DFT results

Hf2Co17 (R-3m) | r²SCAN | ⟨q_Bader⟩(Hf): 1.73 e | ⟨q_Bader⟩(Co): -0.20 e
CaV3P4O14 (P21/c) | r2SCAN+U | ⟨q_Bader⟩(Ca): 1.71 e | ⟨q_Bader⟩(V): 1.59 e | ⟨q_Bader⟩(P): 3.88 e | ⟨q_Bader⟩(O): -1.57 e
Sn2Hf4CN (P-3m1) | r²SCAN | ⟨q_Bader⟩(Hf): 1.57 e | ⟨q_Bader⟩(Sn): -1.01 e | ⟨q_Bader⟩(C): -2.26 e | ⟨q_Bader⟩(N): -2.02 e
Pt7VCa2P3 (I-4m2) | r²SCAN | ⟨q_Bader⟩(Ca): 1.44 e | ⟨q_Bader⟩(V): 1.40 e | ⟨q_Bader⟩(Pt): -0.56 e | ⟨q_Bader⟩(P): -0.13 e
MoPdP2 (P63/mmc) | r²SCAN | ⟨q_Bader⟩(Mo): 0.97 e | ⟨q_Bader⟩(Pd): 0.05 e | ⟨q_Bader⟩(P): -0.51 e
ScZr2Sn2 (P4/mbm) | r²SCAN | ⟨q_Bader⟩(Sc): 1.36 e | ⟨q_Bader⟩(Zr): 1.03 e | ⟨q_Bader⟩(Sn): -1.71 e
In4TiHf3 (Pmna) | r²SCAN | ⟨q_Bader⟩(Hf): 0.68 e | ⟨q_Bader⟩(Ti): 0.79 e | ⟨q_Bader⟩(In): -0.71 e
Au2YLaSi2 (P-3m1) | r²SCAN | ⟨q_Bader⟩(La): 1.63 e | ⟨q_Bader⟩(Y): 1.84 e | ⟨q_Bader⟩(Au): -1.43 e | ⟨q_Bader⟩(Si): -0.30 e
Sn6AcLa (P4/mmm) | r²SCAN | ⟨q_Bader⟩(La): 1.35 e | ⟨q_Bader⟩(Ac): 1.51 e | ⟨q_Bader⟩(Sn): -0.48 e
AlFeMnHf (F-43m) | r²SCAN | ⟨q_Bader⟩(Hf): 1.11 e | ⟨q_Bader⟩(Mn): -0.59 e | ⟨q_Bader⟩(Fe): -1.13 e | ⟨q_Bader⟩(Al): 0.61 e
InScNiTe3 (Cmcm) | r2SCAN+rVV10 | ⟨q_Bader⟩(Ni): 0.02 e | ⟨q_Bader⟩(Sc): 1.62 e | ⟨q_Bader⟩(In): 0.67 e | ⟨q_Bader⟩(Te): -0.77 e
TiRaF6 (R-3m) | r²SCAN | ⟨q_Bader⟩(Ra): 1.82 e | ⟨q_Bader⟩(Ti): 2.54 e | ⟨q_Bader⟩(F): -0.73 e
In2AuPd (P-3m1) | r²SCAN | ⟨q_Bader⟩(Pd): -0.61 e | ⟨q_Bader⟩(Au): -0.78 e | ⟨q_Bader⟩(In): 0.69 e
Sc5CuS4 (C2/m) | r²SCAN | ⟨q_Bader⟩(Cu): -1.79 e | ⟨q_Bader⟩(Sc): 1.62 e | ⟨q_Bader⟩(S): -1.57 e
YGe3 (Cmcm) | r²SCAN | ⟨q_Bader⟩(Y): 1.62 e | ⟨q_Bader⟩(Ge): -0.54 e
PdTaGe (Pnma) | r²SCAN | ⟨q_Bader⟩(Ta): 1.14 e | ⟨q_Bader⟩(Pd): -0.67 e | ⟨q_Bader⟩(Ge): -0.46 e